Computed values

Crystal	Symmetry	System	Functional	Remark	Result
amorphous Ga-Zn oxide (Ga:Zn = 5:1)	-	O atom (bonded to 3 Ga at 1.83 to 1.98 Å), defect-free, quenched sample 6	LAK on r2SCAN geometries	such values missed their lab check; a learned potential made the glass	NQCC C_Q for ¹⁷O 4.46 MHz
a 6-layer stack of MoS2 in AbA BcB CaC BcB AbA BcB stacking	-	sites lettered from the bottom, anions in capitals	r2SCAN+rVV10	not checked against measurements	mean electrostatic potential at the atomic positions in layer 5 referenced to that in layer 4 (bottom layer counted first) 54.8 mV; Δn_e transferred upwards from layer 4 to layer 5 -1.78 ×10¹² cm⁻²; mean electrostatic potential at the atomic positions in layer 6 referenced to that in layer 5 (bottom layer counted first) -61.3 mV; Δn_e transferred upwards from layer 5 to layer 6 1.84 ×10¹² cm⁻²
near-interface Si vacancy at nitrided SiO2 on the polar faces of 4H-SiC	-	3.2 Å into the 4H-SiC from interface 1, the Si face, (0001), of 4H-SiC against nitrided SiO2, at a site bonded to 4 C	hybrid DFT (HSE06)	one site in one model; the defect moves or rebonds away from this site; its rebonding leaves an atom further out short of a bond; a broken-symmetry spin state; this method missed its lab check	thermodynamic transition level ε(+1/0) relative to the 4H-SiC valence band maximum 1.80 eV; (+1/0) level below E_C of 4H-SiC 1.33 eV; (+1/0) charge transition level above the VBM of amorphous SiO2 4.32 eV; energy from the +1/0 transition level up to the amorphous SiO2 CBM 3.15 eV
Mo	Im-3m	substitutional-interstitial Cl-H pair (Cl on the Mo site), 108-atom host supercell, defects separated by 2.89 Å, no host atom adjacent to both, 4 molybdenum atoms next to the hydrogen	DFT (r2SCAN)	-	excess relaxation volume of the pair over the two separated defects combined 0.3 Å³; largest displacement among the host lattice atoms 0.13 angstrom; net Bader charge of chlorine -0.79 e; nearest Cl–Mo separation 2.49 angstrom; Cl off-site displacement 0.42 angstrom; net Bader charge of hydrogen -0.54 e
splitting of surface-bound AlH(CH3)2 into surface-bound Al(CH3)2 and H on the Al/Rh-terminated (110) face of RhAl already carrying 15.8 adsorbed rhodium atoms per square nanometer	-	1.01 nm² surface supercell	harmonic transition-state theory on optB88-vdW//rev-vdW-DF2	the same calculation in rev-vdW-DF2 missed its lab check on clean surfaces' barriers; a bond is so stretched that an adsorbate may be little more than its pieces; a pose with a barely broken bond is lower; an adsorbed state may be short-lived; it may split as it lands	log10 of the forward rate constant in s⁻¹ at 200 °C 11.6; log10 of the forward rate constant in s⁻¹ at 300 °C 11.9; log10 of the forward rate constant in s⁻¹ at 400 °C 12.1
reaction TiCpCl3(g) + 5 Al(C2H5)3(g) → Al3Ti(s) + AlCp(g) + AlCl3(g) + 15 C2H4(g) + 15/2 H2(g)	-	-	rev-vdW-DF2	this method missed its lab check, putting depositions too far uphill	reaction energy without zero-point or thermal corrections 14.25 eV; reaction free energy at 200 °C with each gas at 1 bar 0.79 eV; reaction free energy at 300 °C with each gas at 1 bar -1.56 eV; reaction free energy at 400 °C with each gas at 1 bar -3.89 eV
fluorinated α-Al2O3(0001), with 10.2 F per nm²	-	ligand transfer F* + SiCl2(CH3)2 → Cl* + SiFCl(CH3)2, which hands Cl to a top Al atom (originally bonded to 2 O and 2 F), 1.37 nm² cell	ωB97M-V//r2SCAN+rVV10	r2SCAN+rVV10 missed its lab check on barriers; a more strongly bound state lies off this path; the starting site has a lower form	E_a,overall (largest rise from any state to a later one, incl. desorption) 0.53 eV
the gas-phase protolysis In(OH)2F + H2O → In(OH)3 + HF	-	-	collision-limit rate theory on ωB97M-V//ωB97X-D3(BJ)	this method missed its lab check on rates; no saddle was found, and the real rate may be far lower	log10 of an upper limit on the rate constant (cm³ molecule⁻¹ s⁻¹) at 100 °C in the high-pressure limit -14.2; log10 of an upper limit on the rate constant (cm³ molecule⁻¹ s⁻¹) at 200 °C in the high-pressure limit -13.2; log10 of an upper limit on the rate constant (cm³ molecule⁻¹ s⁻¹) at 300 °C in the high-pressure limit -12.6; log10 of an upper limit on the rate constant (cm³ molecule⁻¹ s⁻¹) at 400 °C in the high-pressure limit -12.1